DFT results

In3Au2Sb2P3 [Cm] was studied in DFT-r2SCAN, where its mean distance from Sb to its 6 nearest neighbours equals 2.954 Å and its mean distance from P to its 6 nearest neighbours equals 2.719 Å.
Within DFT-HSE06, rhombohedral NaHoS₂ [R-3m] (remark: not the ground state) is found to have a computed band gap of 3.20 eV.